{"formula": "Na2MnO3", "sg": "Fddd", "xc": "r2SCAN+U", "maximum on-site magnetic moment [μB]": 2.70, "magnetisation μ0M [T]": 0.00, "energy of the lowest non-ferromagnetic order relative to the ferromagnetic state [meV per magnetic atom]": -8}